Calculated properties

compound & symmetry & case & method & remark & result \\
\hline
Li$_3$O$_4$U & I4/mmm, no. 139 & - & PBEsol+U+SOC & - & largest spin moment on one atom 0.755 μB; largest orbital moment on one atom, in size 1.052 μB \\
Ba$_2$HO$_6$Os & Cm, no. 8 & neutral vacant O site (site 4 of 5), periodic cell with 30 atoms & r2SCAN meta-GGA & not the ground state; doubtful & largest spin moment on one atom 1.180 μB \\
Ag$_3$Ca$_2$O$_6$Ru & C2/m, no. 12 & - & r2SCAN meta-GGA & not the ground state & largest spin moment on one atom 1.794 μB \\
silver iron oxide (AgFeO$_2$) & - & film, in (001) orientation,, approximately 10 Å thick, indexed in the ordered unit cell, with Na on the outermost Ag sites & HSE06 hybrid DFT & doubtful: the run may have ended in a false, metastable or unconverged electronic or spin state & largest spin moment on one atom 2.572 μB \\
Cl$_4$MoOTl & C2, no. 5 & freestanding sheet, 1 layer thick & HSE12s & - & largest spin moment on one atom 0.510 μB \\
Mg5MnS6 & C2/m & - & LDA+U & - & largest spin moment on one atom 4.520 μB \\
Cl$_6$Cu$_2$Mo & R3, no. 146 & - & HSE06+D3(BJ) & - & largest spin moment on one atom 1.593 μB \\
MnO$_6$PbTe & P312, no. 149 & - & vdW-DF-cx+U & not the ground state & largest spin moment on one atom 3.113 μB \\
BiCr$_4$Se$_8$ & R$\bar{3}$m, no. 166 & - & HSE12s & - & largest spin moment on one atom 3.247 μB \\
Ga$_7$P$_6$Sb & R3m, no. 160 & neutral vacant Ga site (site 4 of 7), periodic cell with 42 atoms & r2SCAN meta-GGA & - & largest spin moment on one atom 0.340 μB \\
AlFeLa$_2$O$_6$ & I4/m, no. 87 & - & r2SCAN meta-GGA & not the ground state & largest spin moment on one atom 4.037 μB \\
serrabrancaite (H$_2$MnO$_5$P) & - & - & r2SCAN meta-GGA & not the ground state & largest spin moment on one atom 3.454 μB \\
MnAu2Ag6 & C2/m & (001) surface, 6.0 Å film & EV93 & - & largest spin moment on one atom 4.032 μB \\
Br$_2$CuFeI$_2$ & P1, no. 1 & - & GAM & - & largest spin moment on one atom 3.598 μB \\
F$_4$LiMn (010) & P2$_1$/c, no. 14 & d$_{slab}$ = 9.3 Å & LDA+U & - & largest spin moment on one atom 3.746 μB \\
double perovskite La$_2$NiO$_6$Ti (010) & - & d$_{slab}$ = 5.5 Å & optPBE-vdW & - & largest spin moment on one atom 1.485 μB \\